Calculated properties

Q: What does hybrid DFT (HSE06) give for orthorhombic InZnAg2La (space group Cmcm) (remark: doubtful: the cell and its end members may not have kept one structure)?
A: The energy relative to the composition-weighted average of LaAg2Zn2 and LaAg2In2 in their I4/mmm forms is -5.764 meV per atom.